DFT results

Crystal, Space group, Functional, Ti 3d partial density of states at the Fermi level per eV per Ti atom, Te 5s partial density of states at the Fermi level per eV per Te atom, Te 5p partial density of states at the Fermi level per eV per Te atom, Se 4p partial density of states at the Fermi level per eV per Se atom
Ti3TeSe6, P-3m1, r2SCAN+rVV10, 0.33, 0.013, 1.40, 0.095